Simulation summary

We ran r²SCAN+rVV10 on rev-vdW-DF2 geometries on an ordered monolayer of the thiol C18H38S (R-SH → RS* + H*, R = octadecyl, H* on a surface anion) on bare rutile GeO2(110) (3.74 molecules per nm², 2 per cell) (remark: not checked against measurements; sensitive to the slab's thickness) and found that its reaction energy per molecule (from the uncoated surface and the gas, negative if favourable) is -2.92 eV. When an ordered monolayer of the amine C10H6F17N (R-NH2 → RNH2*, R = 1H,1H,2H,2H-perfluorodecyl) on bare Ni(111) surface (2.4 molecules/nm², 1 per cell) is calculated with optB88-vdW on rev-vdW-DF2 geometries (remark: not checked against measurements), the reaction energy per molecule (from the uncoated surface and the gas, negative if favourable) is -2.28 eV. When an ordered monolayer of the phosphonic acid C11H26NO3P (R-PO(OH)2 → RPO3H* + ½ H2, R = 11-aminoundecyl) on bare Ir(111) surface (5.24 molecules/nm², 1 per cell) is calculated with r²SCAN+rVV10 on rev-vdW-DF2 geometries (remark: not checked against measurements; a thicker slab probably binds a little more strongly), the reaction energy per molecule (from the uncoated surface and the gas, negative if favourable) is -2.41 eV. When an ordered monolayer of the carboxylic acid C13H26O2 (R-COOH → RCOO* + H*, R = dodecyl, H* on a surface anion) on clean β-Ga2O3 (010) surface (2.91 molecules/nm², 2 per cell) is calculated with r²SCAN+rVV10 on rev-vdW-DF2 geometries (remark: not checked against measurements; the uncoated surface has a lower, rebuilt form), the reaction energy per molecule (from the uncoated surface and the gas, negative if favourable) is -3.74 eV. We ran BEEF-vdW on rev-vdW-DF2 geometries on an ordered monolayer of the phosphonic acid C6H2F5O3P (R-PO(OH)2 → RPO3H* + ½ H2, R = pentafluorophenyl) on bare Au(111) (2.75 molecules per nm², 1 per cell) (remark: not checked against measurements; without the herringbone reconstruction) and found that its reaction energy per molecule (from the uncoated surface and the gas, negative if favourable) is -0.23 eV and its work function of the uncoated surface is 5.37 eV. We ran r²SCAN+rVV10 on rev-vdW-DF2 geometries on an ordered monolayer of the carboxylic acid C13H23F3O2 (R-COOH → RCOO* + ½ H2, R = 12,12,12-trifluorododecyl) on adsorbate-free RuAl(110) (3.99 molecules/nm², 1 per cell) (remark: not checked against measurements; r2SCAN+rVV10's magnetism here may be an artefact) and found that its reaction energy per molecule (from the uncoated surface and the gas, negative if favourable) is -2.34 eV and its work function of the uncoated surface is 4.81 eV. When an ordered monolayer of the alcohol C8H18O (R-OH → RO* + H*, R = octyl, H* on a surface anion) on adsorbate-free α-Al2O3(1-102) (4.11 molecules/nm², 1 per cell) is calculated with rev-vdW-DF2 (remark: not checked against measurements), the reaction energy per molecule (from the uncoated surface and the gas, negative if favourable) is -2.42 eV and the reaction energy per area (from the uncoated surface and the gas, negative if favourable) is -10.0 eV/nm². We ran optB88-vdW on rev-vdW-DF2 geometries on an ordered monolayer of the carboxylic acid C12H25NO2 (R-COOH → RCOO* + ½ H2, R = 11-aminoundecyl) on bare Ru(0001) surface (3.97 molecules/nm², 1 per cell) (remark: not checked against measurements) and found that its reaction energy per molecule (from the uncoated surface and the gas, negative if favourable) is -2.74 eV. We ran BEEF-vdW on rev-vdW-DF2 geometries on an ordered monolayer of the phosphonic acid C10H6F17O3P (R-PO(OH)2 → RPO3H* + H*, R = 1H,1H,2H,2H-perfluorodecyl, H* on a surface anion) on clean rutile TiO2(110) slab (3.49 molecules/nm², 2 per cell) (remark: not checked against measurements; sensitive to the slab's thickness) and found that its reaction energy per molecule (from the uncoated surface and the gas, negative if favourable) is -2.32 eV. We ran r²SCAN+rVV10 on rev-vdW-DF2 geometries on an ordered monolayer of the phosphonic acid C10H6F17O3P (R-PO(OH)2 → RPO3H* + H*, R = 1H,1H,2H,2H-perfluorodecyl, H* on a surface anion) on wurtzite ZnO, clean (10-10) surface (2.39 molecules/nm², 2 per cell) (remark: not checked against measurements) and found that its reaction energy per molecule (from the uncoated surface and the gas, negative if favourable) is -4.35 eV. We ran rev-vdW-DF2 on an ordered monolayer of the alcohol C8H18O (R-OH → RO* + H*, R = octyl, H* on a surface anion) on adsorbate-free MgO(100) (3.25 molecules/nm², 2 per cell) (remark: not checked against measurements; protons moved, so the layer isn't quite the equation's product) and found that its reaction energy per molecule (from the uncoated surface and the gas, negative if favourable) is -1.30 eV and its reaction energy per area (from the uncoated surface and the gas, negative if favourable) is -4.2 eV/nm². When an ordered monolayer of the alcohol C8H18O (R-OH → RO* + H*, R = octyl, H* on a surface anion) on uncoated hexagonal La2O3 (0001) (2.99 molecules/nm², 2 per cell) is calculated with rev-vdW-DF2 (remark: not checked against measurements; includes a rearrangement of the surface), the reaction energy per molecule (from the uncoated surface and the gas, negative if favourable) is -1.68 eV and the reaction energy per area (from the uncoated surface and the gas, negative if favourable) is -5.0 eV/nm². When an ordered monolayer of the carboxylic acid C12H24O2 (R-COOH → RCOO* + ½ H2, R = undecyl) on bare Pt(111) surface (4.28 molecules/nm², 2 per cell) is calculated with rev-vdW-DF2 (remark: not checked against measurements), the reaction energy per molecule (from the uncoated surface and the gas, negative if favourable) is -1.07 eV, the reaction energy per area (from the uncoated surface and the gas, negative if favourable) is -4.6 eV/nm² and the work function of the uncoated surface is 5.99 eV. We ran optB88-vdW on rev-vdW-DF2 geometries on an ordered monolayer of the carboxylic acid C13H26O2 (R-COOH → RCOO* + H*, R = dodecyl, H* on a surface anion) on adsorbate-free RuO2(110) (2.55 molecules/nm², 1 per cell) (remark: not checked against measurements; r2SCAN+rVV10's magnetism here may be an artefact; without spin, though the layer may be magnetic) and found that its reaction energy per molecule (from the uncoated surface and the gas, negative if favourable) is -4.09 eV. When an ordered monolayer of the alkyne C8H6 (R-C≡CH → RCC* + ½ H2, R = phenyl) on bare Ta(110) surface (4.35 molecules/nm², 2 per cell) is calculated with optB88-vdW on rev-vdW-DF2 geometries (remark: not checked against measurements), the reaction energy per molecule (from the uncoated surface and the gas, negative if favourable) is -4.20 eV. When an ordered monolayer of the phosphonic acid C12H27O3P (R-PO(OH)2 → RPO3H* + ½ H2, R = dodecyl) on bare Pd(111) surface (4.36 molecules/nm², 2 per cell) is calculated with optB88-vdW on rev-vdW-DF2 geometries (remark: not checked against measurements; r2SCAN+rVV10's magnetism here may be an artefact; without spin, though the layer may be magnetic), the reaction energy per molecule (from the uncoated surface and the gas, negative if favourable) is -2.39 eV.